First-principles data

PBEsol with a finer k-mesh on r²SCAN+rVV10 geometries gives a metal–ferroelectric–metal stack (Pca2_1 Hf$_{0.5}$Zr$_{0.5}$O$_{2}$ (001) film, ZrN (001) electrodes, short-circuited) (8 cation planes thick, ordered alloy, rock-salt ZrN strained to fit the film, abrupt single-domain model, polarization counted from cubic fluorite) (remark: the same calculation in r2SCAN+rVV10 missed its lab check; includes any change in the interface's bonding) a change in electron Schottky barrier height on polarization reversal (P away from minus toward the electrode) of 0.02 eV.
r²SCAN-D4//ωB97X-D3(BJ) gives gaseous Ti(O)H (name: hydridooxotitanium) an EA (adiabatic) of 1.29 eV.
HSE06 ΔSCF gives a Ga atom (bonded to 3 N at 1.85 to 1.99 Å; 1.9 Å from the defect's centre; 1.4 Å into the Al0.25Ga0.75N from the interface at the N face (000-1) of Al0.25Ga0.75N) at an N vacancy (charge +1; 0.8 Å into the Al0.25Ga0.75N from the interface at the N face (000-1) of Al0.25Ga0.75N) in a stack of Al$_{0.25}$Ga$_{0.75}$N/Si$_{3}$N$_{4}$ heterostructure formed on the polar surfaces of Al$_{0.25}$Ga$_{0.75}$N (remark: atoms' shifts narrowly missed their lab check; one small model of the interface) a ΔE$_{B}$(Ga 2p) relative to the same atom in the defect-free system of 0.57 eV.
RPBE on r²SCAN geometries predicts that La on Mo's site in MoN (Pnma) (rich limits set by the pure elements or spontaneous vacancies, ignoring other compounds) (remark: not checked against measurements; the perfect host can distort, which makes this less sure) has a solution energy of La under Mo-rich conditions, relative to bulk La of 1.60 eV and a solution energy of La under N-rich conditions, relative to bulk La of 1.16 eV.
optB86b-vdW on r²SCAN geometries gives antimony diffusing by the vacancy mechanism in TiN (No. 225) (on N's site, paired with a vacancy of N) (remark: the same calculation in r2SCAN missed its lab check) an E$_{a}$ for diffusion at constant c$_{v}$ of 2.82 eV.
HISS predicts that an interfacial N dangling bond backed by three Ga, with F added, in Al$_{2}$SiO$_{5}$/GaN(0001) (1.2 Å into the GaN from interface 2, the N face, (000-1), of GaN against Al2SiO5) (remark: one site in one model; shallow levels aren't counted; a lower structure may be missing; the passivant doesn't stay bonded at the defect; the defect moves or rebonds away from this site; the carrier is trapped on other atoms nearby; its depth differs with its charge) has a stable charge state at the VBM of GaN of 2 e and a stable charge state for the Fermi level at the GaN conduction band minimum of -2 e.
rev-vdW-DF2 predicts that the band of the O-H stretch of OH bonded to Si (one mode per cell) at the reacting site after the step O-HfCl3* + H2O2 → O-HfCl2(OOH)* + HCl (earlier: HfCl4 binds at O-H and loses Cl as HCl) on hydroxylated (101) face of α-cristobalite SiO$_{2}$ with 4.9 OH nm⁻² present as single silanols (1.6 nm² cell) (remark: the product may have lower forms) has a mean internuclear distance r of the bonds taking part in the stretch of 0.974 Å.
PBE0-D3(BJ)//ωB97X-D3(BJ) predicts that the gas-phase abstraction Ni(dmap)2 + CH3 → Ni(CH3N(CH3)CH2CH(CH2)O)(dmap) + CH4 (dmap: 1-dimethylamino-2-propoxide) (remark: the same calculation in ωB97M-V missed its lab check on activation energies) has a Δ‡H at 298 K (doublet PES, referenced to separated reactants) of 38.9 kJ mol⁻¹.
LDA predicts that tetragonal (P42/nmc) ZrO2 with Al on 3.12% of the cation sites and V on 3.12% of the cation sites (stress-free, one quasi-random Zr30AlVO64 cell) (remark: the same calculation in r2SCAN+rVV10 missed its lab check) has a one third of the trace of the static dielectric tensor at fixed strain of 37.4, a smallest principal static relative permittivity, strain-clamped of 23.4, a middle eigenvalue of the static dielectric tensor at fixed strain of 41.1 and a largest principal static ε$_{r}$ at constant strain of 47.6.
optB88-vdW//rev-vdW-DF2 gives SiH2Cl2 adsorbed on Si-terminated CoSi2(111) precovered with 2.7 Me-amd per nm² (1.49 nm² cell, Me-amd: N,N'-dimethylacetamidinate) (remark: the same calculation in rev-vdW-DF2 missed its lab check on clean surfaces; the layer has a lower arrangement that the search missed) an adsorption energy, with more negative values meaning stronger binding of -1.02 eV.
LAK on r²SCAN geometries gives a Zn atom (bonded to 3 O at 1.86 to 2.01 Å) in amorphous In-Ga-Zn-O (In:Ga:Zn = 2:1:3) (defect-free, quenched sample 3) (remark: such values missed their lab check; a learned potential made the glass) a ⁶⁷Zn NQCC (C_Q) of 46.6 MHz.
PBEsol on rescaled r²SCAN geometries gives an isolated 1.88 nm thick (101) slab of Os$_{2}$Al$_{3}$ (No. 139) (31 atomic layers, both faces Al-terminated and cut 0.59 Å above the next Al layer, 300 K, current along [010]) (remark: not checked against measurements; functionals differ widely on its moments) a conductance per unit width in the ballistic limit of 14.4 G₀/nm, a G$_{ballistic}$/A of 0.594 ×10¹⁵ S/m², a ratio of ballistic conductance per cross-sectional area to that of the bulk of 1.06 and a σ/σ$_{bulk}$ (same constant τ) of 0.762.
rev-vdW-DF2 predicts that an ordered monolayer of the phosphonic acid C6H7O3P (R-PO(OH)2 → RPO3H* + ½ H2, R = phenyl) on bare Ir(111) (4.49 molecules per nm², 2 per cell) (remark: not checked against measurements; a thicker slab probably binds a little more strongly) has a per-molecule reaction energy ΔE$_{r}$ (from the uncoated surface and gaseous reactant, ΔE$_{r}$ < 0 favorable) of -1.59 eV and an areal reaction energy ΔE/A (uncoated surface and gas as reference, ΔE < 0 favorable) of -7.1 eV/nm².
PBE0-D3(BJ)/SMD//B3LYP-D4 predicts that the aqueous oxidation of the Si-Ge bond of Si(OH)-Ge at a corner of a ten-atom cage cut from silicon and capped with H, as on a (111) face, with Si elsewhere (a cluster model of SiGe) by H2O2 (3 further explicit waters, etchant at 1 mol/L, multistep oxidation) (remark: this method missed its lab check; ωB97M-V's barriers for Ge and SiGe are far above those from measured etch rates) has an activation free energy at 25 °C (largest rise from the reactants or any earlier minimum) of 83.1 kJ mol⁻¹ and a base-10 logarithm of the per-bond Eyring rate in s⁻¹ at 25 °C and an etchant concentration of 1 mol L⁻¹ of -1.8.
rev-vdW-DF2 gives OH on S's site in free-standing monolayer SnS (puckered) (remark: an unsure charge correction; such values missed their lab check) a trap level E$_{t}$ − E$_{v}$ (-/2-) of 2.31 eV, a trap depth E$_{c}$ − E$_{t}$ (-/2-) of -0.81 eV and a charge-state transition energy E(-1/-2) on the absolute vacuum scale of -2.48 eV.
RPBE gives oxygen vacancy near the a-Hf$_{0.5}$Zr$_{0.5}$O$_{2}$/a-SiO$_{2}$ interface (5.4 Å into the amorphous SiO2 from interface 1, total charge 0, reaction: Si-Si + H2 → Si-H + H-Si) (remark: one path at one site in one model; not checked against measurements) an initial-state energy relative to the isolated neutral site and gas-phase H$_{2}$ of 0.04 eV and an E$_{TS}$ − E(site⁰) − E(H$_{2}$, gas) of 3.57 eV.
ωB97M-V//r²SCAN+rVV10 predicts that the ligand transfer F* + AlCl3 → Cl* + AlFCl2, which hands Cl to a top Si atom (originally bonded to 3 N and 1 F) on β-Si$_{3}$N$_{4}$(0001) (θ_F = 6.0 nm⁻², θ_NH = 6.0 nm⁻²) (1.50 nm² cell) (remark: not checked against measurements) has a binding energy of the reactant on the surface before reaction (negative if bound) of -1.06 eV, a ΔE$_{rxn}$ (separated reactants → separated products) of 0.38 eV, a reaction energy with products still adsorbed, relative to the separated reactants of -0.74 eV and a desorption energy of the volatile product of 1.11 eV.
DD-r²SCAN + one-dimensional multiphonon theory with HSE06 coupling predicts that a phosphorus substitutional on oxygen (P$_{\mathrm{O}}$) in wurtzite ZnO (net spin 1 μB at charge 0 and 0 μB at charge -1) (remark: from an extrapolated curve; other routes probably dominate; such values missed their lab check badly, and real capture can be far faster) has a σ$_{p}$(T = 300 K) for direct multiphonon capture of a hole at a defect of charge -1 of 1.9e-23 cm².
binary-encounter-Bethe (BEB) theory on G0W0 levels//ωB97X-D3(BJ) predicts that gaseous AlBr3(PMe3) (name: tribromo(trimethylphosphine)aluminium) (remark: not checked against measurements) has a Maxwellian EII rate coefficient at kT_e = 2 eV of 9.7e-16 m³/s, a Maxwellian EII rate coefficient at kT_e = 3 eV of 7.7e-15 m³/s, a Maxwellian EII rate coefficient at kT_e = 5 eV of 4.8e-14 m³/s and a Maxwellian EII rate coefficient at kT_e = 10 eV of 2.3e-13 m³/s.
rev-vdW-DF2 predicts that the reaction Ti(N(CH3)2)2Cl2* + SiH3* → Ti(N(CH3)2)2Cl* + SiH3Cl* on Si/Ti-terminated C54-TiSi2(131) (axes a < b < c) (remark: this method puts whole depositions too far uphill) has a ΔE$_{rxn}$ (species adsorbed separately) of 0.21 eV.
PW6B95-D3(BJ)//ωB97X-D3(BJ) gives the product complex of the gas-phase protolysis Ir(CH2CHCHCH2)Cp + HI → Ir(CH2CHCHCH2)I + CpH (singlet) (remark: not checked against measurements) a H(298 K) − ΣH(free reactants, 298 K) of -57.2 kJ mol⁻¹.
r²SCAN-D4/SMD//B3LYP-D4 predicts that the aqueous cleavage of the Ta-O bond of TaO(OH)2-OTaO(OH)2 (a cluster model of Ta2O5) by water (helped by NH3) (3 further explicit waters, etchant at 1 mol/L, hydrolysis) (remark: this method missed its lab check; rough, as its top isn't a saddle; the metal has fewer neighbors than in many solids, so may react far more easily than its film; the metal may hold too few waters; ωB97M-V's barriers on metals are below measured ones; forms with a further bridge, which can be much lower, were left out) has an activation free energy at 25 °C (largest rise from the reactants or any earlier minimum) of 61.5 kJ mol⁻¹ and a base-10 logarithm of the per-bond Eyring rate in s⁻¹ at 25 °C and an etchant concentration of 1 mol L⁻¹ of 2.0.
HSE06 on r²SCAN geometries predicts that an O atom (bonded to 2 In and 1 Ga; to 2 In and 2 Ga without the defect; 2.02 Å from the defect) at an O vacancy (charge 0; the missing O was bonded to 1 In, 1 Ga and 2 Zn; nearest metals Ga at 1.3 Å, Zn at 1.8 Å, Zn at 1.9 Å, In at 2.4 Å and In at 3.3 Å) in amorphous In-Ga-Zn-O (In:Ga:Zn = 2:3:1) (remark: such values missed their lab check; a learned potential made the glass) has a ¹⁷O C_Q of 4.40 MHz.
r²SCAN with HSE06 band edges gives a tungsten substitutional on magnesium (W$_{\mathrm{Mg}}$) in MgAl$_{2}$O$_{4}$ spinel (in the growth that favours it most, with chemical potentials relative to the elements of 0 eV for W and -3.01 eV for Mg) (remark: an unsure finite-size correction; not checked against measurements) an energy of formation for net charge +4 with the electron chemical potential at the VBM of -8.14 eV, an energy of formation for net charge +3 with the electron chemical potential at the VBM of -6.33 eV and an energy of formation for net charge -3 with the electron chemical potential at the VBM of 26.88 eV.